1. Zn3CoN (P4/mmm), [001] axis strained uniaxially by -2%: SCAN+rVV10 mean density of states in a window of roughly ±0.2 eV centred on E_F 0.249 states/eV per atom, spin polarization near E_F -6.91 %, maximum atom-resolved spin moment 0.798 μ_B, ΔE vs. the undeformed cell 4.198 meV/atom, stress along the uniaxial loading direction (positive for tension) -5.509 GPa
2. Ni2CuIn (P4/mmm): r2SCAN+rVV10 mean density of states in a window of roughly ±0.2 eV centred on E_F 0.347 states/eV per atom, mean carrier speed at the Fermi energy 4.407 10⁵ m/s